Calculated properties

[DFT-r2SCAN] bare (111) face of Al, recoil ejection of Al from the surface, kick 25° from the outward normal at a random open azimuth to the Al atom, which has 9 Al-Al bonds to the surface and is outermost, 0.83 nm² cell at 0 K: mean length of its Al-Al bonds to the surface (before the kick) = 2.83 Å, q_Bader of the kicked Al (before the kick) = 0.01 e, average net atomic charge (Bader) per Al atom bonded to it before the recoil is applied = 0.00 e